formula & symmetry & system & functional & remark & result \\
\hline
HfO$_2$ (hafnium oxide) & Pca2$_1$ & tungsten atom occupying a hafnium lattice site (WHf), charge -1, spin 3/2, about C1 symmetry, nucleus: Hf with 7 O at 2.04 to 2.23 Å, 3.41 Å from the atom with the most spin & r²SCAN on HSE06 geometries & hardly checked against measurements for such a metal; the electron may be partly the host's own; the isotropic part lacks core polarization & Hf-177 isotropic HFCC 4.00 MHz; axial part (A∥ − A$_{iso}$)/2 of the ¹⁷⁷Hf hyperfine tensor 0.17 MHz \\
pristine surface of amorphous Al$_2$O$_3$ & - & O atom (bonded to C, and to Al of the surface) of intact adsorbed acetylacetone (enol), surface coverage 0.90 nm⁻² & HSE06 ΔSCF on r²SCAN+rVV10 geometries & not checked against measurements; one small patch, and a learned potential made the glass; at best metastable, as a reacted form is lower & O 1s XPS chemical shift from O bound to C in gas-phase acetylacetone (Hacac) 0.19 eV \\
α-cristobalite SiO$_2$(101) surface with 4.9 single silanol groups per nm² & - & band of the bend of OH bonded to Si (mixed with the Si-O stretch of OH bonded to Si; motion of the slab's own bonds; 3 modes per cell) at the reacting site after the step O-SiMe3* + AlMe3 → O-AlMe2* + SiMe4 (earlier: SiMe3(NMe2) binds at O-H and loses NMe2 as HNMe2), in-plane cell area of 1.6 nm² & DFT-PBEsol & not checked against measurements; the product may have lower forms & IR intensity per cell with the field normal to the surface 240 km/mol \\
(0001) face of β-Si$_3$N$_4$ bearing 6.0 NH$_2$ and 6.0 NH per 100 Å² & - & reaction Al-N-H* + SiH2I2 → Al-N-SiH2I* + HI (next cycle's ligand exchange; following N-H* + AlMe3 → N-AlMe2* + CH4 and then N-AlMe2* + NH3 → N-AlMe(NH2)* + CH4 and then N-AlMe(NH2)* + NH3 → N-Al(NH2)2* + CH4; the grafted Al is bonded to one N and two NH2 of the surface), in-plane supercell area of 1.50 nm² & RPBE//r²SCAN+rVV10 & not checked against measurements & pre-reaction adsorption energy (negative = energetically favorable) -0.72 eV; ΔE$_{rxn}$ (separated reactants → separated products) 0.18 eV; overall reaction energy at the most favourable site found (isolated reactants → isolated products) 0.04 eV; reaction energy from isolated reactants to adsorbed products (before desorption) -0.37 eV; desorption energy E$_{des}$ of the gaseous product 0.54 eV \\
Si (silicon) & Fd$\bar{3}$m & Hf on an interstitial site at the Shockley partial with a 30° angle between Burgers vector and dislocation line, Burgers vector 1/6⟨112⟩, line along ⟨110⟩, glide plane (111), core structure: glide set, with its core atoms paired along the line, one defect per 15.4 Å of line & dielectric-dependent r²SCAN hybrid on r²SCAN geometries & the same calculation in r2SCAN missed its lab check & E$_b$ to the dislocation (q = +1, E$_b$ > 0 attractive) 0.59 eV \\
Ga-Zn-O in the amorphous phase (Ga:Zn at. ratio 1:2) & - & Zn atom (bonded to 4 O; to 3 O without the defect; 2.75 Å from the defect) at interstitial H (charge +1; as a hydroxyl; nearest metals Zn at 2.3 Å, Zn at 2.4 Å, Ga at 2.5 Å, Zn at 2.8 Å and Zn at 3.0 Å) & DFT-r2SCAN & such values missed their lab check; a learned potential made the glass & nuclear quadrupole coupling constant C_Q of ⁶⁷Zn 40.3 MHz; quadrupolar asymmetry 0.80 \\
amorphous multicomponent oxide with In, Ga and Zn cations in a mole ratio of 1:4:1 & - & O atom (neighbours Ga at 1.91 Å (which has 4 O), Zn at 1.98 Å (4 O), In at 2.12 Å (6 O), In at 2.24 Å (5 O)), non-defective cell, melt-quench realization 7 & HSE06 ΔSCF on r²SCAN geometries & not checked against measurements; a learned potential made the glass & O 1s BE shift vs. mean O BE of the defect-free film 0.42 eV \\
amorphous In-Ga-Zn oxide (In:Ga:Zn = 1:2:1) & - & O atom (bonded to 2 Ga and 2 Zn; 2.56 Å from the defect) at interstitial H (charge -1; as a hydroxyl; nearest metals Ga at 2.2 Å, Zn at 2.4 Å, Zn at 2.5 Å, Ga at 2.5 Å and Zn at 2.6 Å) & DFT-r2SCAN & not checked against measurements; a learned potential made the glass; metals trap two of the electrons, and in HSE06 such forms are almost never as stable as charge +1; includes a lasting rearrangement of the glass; without the cell's charged background, about 0.2 eV higher per unit of positive charge; with the core hole its sign may differ & O 1s binding energy shift without final-state effects, relative to the O average in the defect-free film -0.26 eV; initial-state O 1s core-level shift (CLS) from the same atom's binding energy in the pristine structure -0.59 eV \\